DFT results

Compound & Symmetry & Functional & Bulk modulus B0 [GPa] \\
\hline
Si7Ge & P-43m, #215 & r²SCAN & 95 \\